First-principles data

* Nb1 Ru2 Ta1 (P4/mmm): MACE-MPA-0 (machine-learned potential) ΔE_mix vs. P4/mmm TaRu and P4/mmm NbRu -8.431 meV atom⁻¹